Calculated properties

crystal & symmetry & system & experiment & functional & remark & result \\
\hline
VSe & P63/mmc & -2% uniaxial strain along [0001] & - & HSE06 hybrid DFT & not the ground state; doubtful & theoretical band gap 1.01 eV \\
polar orthorhombic HfO2 & Pca21 & -2% uniaxial strain along [010] & unstrained HfO2 (tetragonal, P42/nmc): density = 10 g/cm³ (high-temperature form) & r2SCAN meta-GGA & - & cell length a 5.256 angstrom; b-axis length 4.908 angstrom; lattice constant c 5.061 angstrom; density ρ 10.71 g/cm3; mean distance to the closest neighbouring atom 2.041 angstrom; d_min(Hf–first shell) 2.011 angstrom \\
intermetallic HfAuAl & F-43m & +0.5% biaxial strain in the (001) plane & - & DFT (PBEsol) & - & strain energy per atom 0.532 meV per atom; mean in-plane normal stress in the tension-positive convention 0.988 GPa \\
Ta3AlC2 & P63/mmc & +0.5% uniaxial strain along [0001] & - & DFT (PBEsol) & - & lowest Γ-point phonon frequency excluding acoustic modes (imaginary reported as negative) 49.11 1/cm \\